| Compound | Symmetry | Functional | Result | measured |
|---|---|---|---|---|
| cubic Gd2O3 | - | DFT (r2SCAN) | computed band gap 3.91 eV | band gap 5.5 eV |
| CaLu2HfSe6 | Cmcm, #63 | DFT (r2SCAN) | modulus of elasticity in shear 23 GPa; elastic modulus 57 GPa | - |